Calculations on Cu2NiAl3 [No. 123] with optPBE-vdW yield a C33 of 144.5 GPa, a C44 of 91.56 GPa, a Poisson's ratio (Voigt–Reuss–Hill average) of 0.369, a longitudinal sound speed in the polycrystalline material of 5.457 km s⁻¹, a polycrystalline transverse sound velocity of 2.483 km s⁻¹ and a Debye temperature from elastic wave velocities of 354.3 K.
Calculations on SrW2Se6 [C2/m] with DFT-r2SCAN yield a ρ_calc of 6.288 g/cm³, a ⟨d_NN⟩ of 2.529 Å, a cell length a of 6.304 Å, a cell length b of 11.05 Å, a lattice parameter c of 7.090 Å and a β (conventional cell) of 96.44 degrees.